First-principles data

When a Si dangling bond (backed by two Si and one O) near the interface of HfSiO4 on Si(001) (0.6 Å into the Si from interface 2, the lower (001) face of Si against HfSiO4, total charge 0, reaction: Si-H → H in one of that atom's back bonds) is calculated with r2SCAN (remark: one path at one site in one model; the same calculation in HSE06 missed its lab check), the forward activation energy is 2.02 eV, the activation energy of the reverse reaction is 0.09 eV and the energy of reaction (final minus initial state) is 1.93 eV.